DFT results

Task: estimate the WC result for intermetallic Sc$_{4}$HfAg in #123.
Answer: atomic volume 22 Å³ per atom

Task: estimate the DFT (LDA) result for barium tungsten fluoride (BaWF$_{6}$) in #225.
Answer: atomic volume 22 Å³ per atom

Q: What does SG4 give for YRh$_{2}$GeAs in #107?
A: The atomic volume is 17 Å³ per atom.

Task: estimate the r2SCAN+D3(BJ) result for KRbRuO$_{2}$Cl$_{4}$ in #119.
Answer: atomic volume 24 Å³ per atom

Task: estimate the vdW-DF-cx result for LiVCoAl in F-43m.
Answer: atomic volume 12 Å³ per atom

Q: What does optB88-vdW give for TiSnSSe$_{3}$ in #156 (under 1.5 GPa)?
A: The atomic volume is 23 Å³ per atom.

Task: estimate the optPBE-vdW result for Pb$_{2}$SiC in #156.
Answer: atomic volume 22 Å³ per atom

Q: What does DFT (PBEsol) give for intermetallic ScTiPt$_{2}$ in #123?
A: The atomic volume is 16 Å³ per atom.